Computed values

crystal & space group & case & theory & remark & result & expt. \\
\hline
Cr2MoCo5 & Cmmm & - & SOGGA & - & DOS within ~0.2 eV of E$_{F}$ 1.208 states/eV per atom & - \\
PtTiNb$_{2}$S$_{8}$ & P3m1, No. 156 & at 3 GPa & rev-vdW-DF2 & - & DOS within ~0.4 eV of E$_{F}$ 0.387 states/eV per atom & - \\
Pb$_{4}$Hf$_{3}$O$_{10}$ & I4/mmm, No. 139 & on the lattice of Ba4Hf3O10 & r2SCAN & - & m$_{e}$* 0.42 m_0 & - \\
C$_{20}$H$_{16}$Br$_{2}$ & P$\bar{1}$, No. 2 & at 3 GPa & r2SCAN+D3(BJ) & doubtful & hole effective mass (harmonic mean over directions) 2.475 m_0 & - \\
Ti$_{8}$Fe$_{6}$CoIr & I4/mmm, No. 139 & - & PET-OMat-S (machine-learned potential) & - & elastic modulus C$_{44}$ 76.12 GPa; isotropic Poisson ratio (VRH) 0.309; polycrystalline longitudinal sound velocity 6.131 km/s; polycrystalline transverse sound velocity 3.220 km/s; Debye temperature derived from elastic moduli 452.8 K & - \\
NbPt & Pmma, No. 51 & +4.5% shear strain between [001] and [100] & r2SCAN & - & mean nearest-neighbour distance 2.781 Å; shortest Pt–X distance (X in the first shell) 2.781 Å; maximum first-shell bond length around platinum 2.958 Å & - \\
W$_{2}$ZrS$_{2}$Se$_{4}$ & P3m1, No. 156 & - & r2SCAN+D3(BJ) & - & theoretical density 7.185 g/cm3; mean nearest-neighbour distance 2.543 Å; a-axis lattice constant 3.371 Å; unit-cell parameter c 19.71 Å; mean Zr-site bond distance (CN = 6) 2.630 Å & - \\
PdNi$_{2}$AuIn$_{2}$ & Cmmm, No. 65 & - & LAK & doubtful: it includes the strain energy of another functional's geometry & ΔE$_{f}$ -0.06 eV per atom & - \\
EuMgAl$_{3}$ & I$\bar{4}$m2, No. 119 & - & PBEsol & - & polycrystalline transverse sound velocity 3.166 km/s; Debye temperature derived from elastic moduli 373.3 K & - \\
Nb$_{2}$NiAl$_{3}$ & P6$_{3}$/mmc, No. 194 & +2.4% biaxial strain in the (10-10) plane & rSCAN & - & DOS within ~0.4 eV of E$_{F}$ 0.492 states/eV per atom & - \\
AuGaTeSe & P4mm, No. 99 & - & TPSS & - & DOS within ~0.2 eV of E$_{F}$ 0.365 states/eV per atom & - \\
ZrFeCoGa & F$\bar{4}$3m, No. 216 & - & r2SCAN & - & isotropic shear modulus μ (Hill approximation) 110.5 GPa; Young's modulus (Voigt–Reuss–Hill average) 277.1 GPa; elastic modulus C$_{11}$ 330.1 GPa; elastic modulus C$_{12}$ 116.4 GPa; elastic modulus C$_{44}$ 113.1 GPa; isotropic Poisson ratio (VRH) 0.254 & - \\
NaCu$_{2}$SbS$_{4}$ & I$\bar{4}$2m, No. 121 & - & HSE06 & - & calculated energy band gap 1.42 eV & - \\
Li$_{2}$BaGeO$_{4}$ & I$\bar{4}$2m, No. 121 & - & PBEsol+D3(BJ) & - & calculated minimum direct energy gap 3.821 eV & - \\
InBr & Pm$\bar{3}$m, No. 221 & - & WC & - & m$_{e}$* 0.16 m_0 & - \\
Sc$_{3}$Ir$_{2}$Mg$_{3}$ & P$\bar{6}$2m, No. 189 & - & r2SCAN & - & elastic modulus C$_{33}$ 133.3 GPa; elastic modulus C$_{44}$ 37.57 GPa; isotropic Poisson ratio (VRH) 0.345; polycrystalline longitudinal sound velocity 4.627 km/s; polycrystalline transverse sound velocity 2.249 km/s; Debye temperature derived from elastic moduli 278.3 K & - \\
C2H6N10S2 & P-1 & at 3 GPa & r2SCAN+D3(BJ) & without LO-TO splitting & ω$_{max}$(Γ) 3240 1/cm & - \\
ordered TiS$_{0.5}$Se$_{1.5}$ & Pmm2, No. 25 & - & rVV10 & - & theoretical density 4.575 g/cm3; mean nearest-neighbour distance 2.556 Å; a-axis lattice constant 3.493 Å; unit cell dimension b 12.53 Å; unit-cell parameter c 6.048 Å; mean Ti-site bond distance (CN = 6) 2.569 Å & - \\
ordered ZnTe$_{0.5}$Se$_{0.5}$ & P$\bar{4}$m2, No. 115 & - & r2SCAN & - & calculated energy band gap 1.58 eV & ZnTe0.5Se0.5 (alloy, F-43m): band gap 2.12 eV \\
Ba2PtNiSb2 & P-6m2 & - & r2SCAN & - & volume 29.2 Å³/atom & - \\
TaMo$_{3}$Se$_{7}$Te & P3m1, No. 156 & - & SevenNet-l3i5 (machine-learned potential) & doubtful: it includes the strain energy of another functional's geometry & ΔE$_{f}$ -0.65 eV per atom & - \\
Ti$_{2}$Ir$_{2}$Co$_{2}$ZnGa & P$\bar{4}$m2, No. 115 & - & r2SCAN & - & ΔE$_{f}$ -0.64 eV per atom & - \\
MnAlB & C2/m, No. 12 & +3.6% biaxial strain in the (001) plane, other dimensions held & r2SCAN & doubtful: the gap is so narrow that the bands may be crossed or inverted & calculated minimum direct energy gap 0.414 eV & - \\
UCu$_{2}$P$_{2}$ & P$\bar{3}$m1, No. 164 & +2.25% biaxial strain in the (10-10) plane & TM & - & magnetization M 0.40 μB/atom & - \\
ordered Ta$_{0.5}$Nb$_{0.5}$S$_{2}$ & R3m, No. 160 & - & SCAN+rVV10 & - & volume 19.2 Å³/atom & - \\
Fe$_{2}$CoMn$_{3}$Ni$_{2}$ & R3m, No. 160 & - & r2SCAN & - & DOS within ~0.2 eV of E$_{F}$ 0.797 states/eV per atom; DOS spin polarization near E$_{F}$ -61.18 %; highest spin moment of any atom 3.697 μ_B & - \\
TiCr$_{2}$S$_{6}$ & C2/m, No. 12 & - & r2SCAN+rVV10 & - & magnetization M 0.50 μB/atom & - \\
LaMnGe & P4/nmm & +1% uniaxial strain along [001] & PBEsol & - & magnetization M 0.62 μB/atom & - \\
CH$_{8}$N$_{4}$O$_{4}$Te & P$\bar{1}$, No. 2 & - & r2SCAN+D3(BJ) & - & theoretical density 2.670 g/cm3; mean nearest-neighbour distance 1.239 Å; a-axis lattice constant 6.797 Å; unit cell dimension b 7.057 Å; unit-cell parameter c 7.850 Å; mean Te-site bond distance (CN = 4) 1.822 Å & - \\
Cd$_{3}$BeS$_{2}$Te$_{2}$ & Pm, No. 6 & - & r2SCAN & - & hole effective mass (harmonic mean over directions) 0.304 m_0 & - \\
PuIn & P4/mmm & - & PBEsol+D3(BJ)-ATM & - & volume 22.2 Å³/atom & - \\
Li$_{9}$NTe$_{3}$ & Pm$\bar{3}$m, No. 221 & - & HSEsol & - & photon energy at which the absorption coefficient reaches 10 μm⁻¹ 4.245 eV; optical reflectance for 589 nm light 17.16 %; n(589 nm) 2.414; extinction coefficient κ (λ = 589 nm) 0.000; n(193 nm) 2.266; extinction coefficient κ (λ = 193 nm) 2.250 & - \\